Calculated properties

Formula & Space group & System & Method & Density of states within about 0.4 eV of the Fermi level [states/eV per atom] \\
\hline
Zr2MnIr2NiAl2 & P-4m2 & neutral Al-on-Mn antisite, 32-atom cell & r2SCAN & 0.420 \\
Ir₇Si & #225 & - & r2SCAN+rVV10 & 0.734 \\